Simulation summary

Q: What does r²SCAN+rVV10 give for CuZnCoFeS4 (P2221)?
A: The volume is 18.2 Å³ per atom.

Q: What does r²SCAN+rVV10 give for AgAuCF6 (P21)?
A: The volume is 13.8 Å³ per atom.

Task: estimate the DFT-r2SCAN result for BaY2SnSe6 (P21/m).
Answer: volume 28.1 Å³ per atom

Task: estimate the r²SCAN+rVV10 result for Cr2GeTe3 (P21/m).
Answer: volume 25.1 Å³ per atom

Q: What does r²SCAN+U+rVV10 give for molybdenum tetrafluoride (C2/c)?
A: The volume is 13.1 Å³ per atom.

Task: estimate the DFT-r2SCAN result for MnGaPo2 (P21/m).
Answer: volume 34.0 Å³ per atom

Task: estimate the r²SCAN+U result for CuZnMnGaO4 (I-4).
Answer: volume 12.2 Å³ per atom

Task: estimate the DFT-r2SCAN result for Ga2SiN3 (Pnnm).
Answer: volume 11.5 Å³ per atom